First-principles data

With PBEsol, we obtain for orthorhombic scandium(III) telluride (Sc₂Te₃) [Fddd] (+0.5% biaxial strain in the (100) plane) a computed band gap of 0.00 eV.
With PBEsol+DMFT, we obtain for orthorhombic CoPtRhTa [Pmmm] (+0.5% uniaxial strain along [001]) a computed band gap of 0.00 eV.
With evGW0@r2SCAN, we obtain for SnSi4O9 [C2] a computed band gap of 5.61 eV.
With LDA, we obtain for orthorhombic nitrous oxide (N₂O) [Pnma] (at 4 GPa) a computed band gap of 5.54 eV.
With HSE06+D3(BJ), we obtain for triclinic C₁₄H₁₂N₂Se₄ [P1̄] (at 2 GPa) a computed band gap of 1.05 eV.
Calculations on rhombohedral ordered Cd₀.₆₂₅Hg₀.₃₇₅Se₀.₇₅Te₀.₂₅ [R3m] (+1.5% uniaxial strain along [1-100]) with PBEsol yield a computed band gap of 0.00 eV.
Calculations on NbWMoS6 [P3m1] with r2SCAN+SOC yield a computed band gap of 0.00 eV.
With HSE06, we obtain for orthorhombic CuInS₃Sr [Cmcm] (-1.5% uniaxial strain along [001]) a computed band gap of 1.60 eV.
With HSE06, we obtain for CrWN2 [Cm] (-1.5% biaxial strain in the (001) plane) a computed band gap of 0.00 eV.
With DD-RSH-CAM, we obtain for C6H10N4O [P-1] (at 1 GPa) a computed band gap of 7.17 eV.
With HSE06, we obtain for trigonal Be₇HgS₆Se₂ [P3m1] a computed band gap of 2.09 eV.
Calculations on Ta3MoSe8 [Imm2] (-1% uniaxial strain along [100]) with r2SCAN+D3(BJ) yield a computed band gap of 0.00 eV.
Calculations on cubic Cl₆Li₂Pt [Fm3̄m] with LDA yield a computed band gap of 1.33 eV.
Calculations on trigonal BaBi₂Se₆ [P3̄1m] with PBEsol yield a computed band gap of 0.00 eV.
Calculations on MgZn2Cl6 [C2/m] (-2.25% biaxial strain in the (001) plane) with HSE06 yield a computed band gap of 5.96 eV.
Calculations on rhombohedral ordered Sb₂S₀.₅Se₁.₅Te [R3m] (-1% biaxial strain in the (0001) plane) with HSE06+D3 yield a computed band gap of 0.72 eV.
Calculations on 2H-copper aluminum oxide [P6₃/mmc] (+2.4% uniaxial strain along [11-20], other dimensions held) with PBEsol+DMFT yield a computed band gap of 3.99 eV.
Calculations on monoclinic Nb₂O₁₀TaV [Cm] (at 6 GPa) with mBJ yield a computed band gap of 2.16 eV.
Calculations on monoclinic ordered Mg₀.₅Cd₀.₅Te₀.₂₅Se₀.₇₅ [Pm] with HSE06 yield a computed band gap of 2.23 eV.
With SCAN, we obtain for triclinic AgBr₆Ti [P1̄] a computed band gap of 0.00 eV.
With LDA+U, we obtain for orthorhombic lead iron tantalate (Pb₂FeTaO₆) [Pmm2] (+2% uniaxial strain along [001]) (remark: not the ground state) a computed band gap of 1.08 eV.
With rev-vdW-DF2, we obtain for trigonal Hf₂S₄Se₂Ta [P3m1] a computed band gap of 0.00 eV.
With HSE06, we obtain for monoclinic titanium orthosilicate (TiSiO₄) [P2₁] a computed band gap of 5.44 eV.
Calculations on orthorhombic O₄PRb₂Tl [Imm2] with GW (G0W0@r2SCAN) yield a computed band gap of 5.79 eV.